pristine W(110), reaction Hf(NMe2)4 → C8H23HfN4* + H* (by C-H scission; Hf(NMe2)4 = tetrakis(dimethylamido)hafnium) at a full inhibitor layer of (3-aminopropyl)triethoxysilane (bound by APTES → SiC7H18NO2* + C2H5O*; 1.3 per nm²), 1.48 nm² cell / r2SCAN+rVV10 (remark: the reference layer relaxed to a lower form) / reacting C-H distance at the transition state 1.73 angstrom / reacting H-W distance at the transition state 1.94 angstrom / reacting C-W distance at the transition state 2.75 angstrom